Computed values

With AM05, we obtain for Y2ScAlN4 (P2/m) a calculated maximum bandgap in the neighbourhood of the Fermi energy of 0.222 eV and a calculated energy of the lowest unoccupied state relative to the highest occupied state of 0.222 eV.
Calculations on ordered W0.25Mo0.75Se0.25Te1.75 (P3m1, trigonal) with DFT (LDA) yield a calculated maximum bandgap in the neighbourhood of the Fermi energy of 0.490 eV and a calculated energy of the lowest unoccupied state relative to the highest occupied state of 0.490 eV.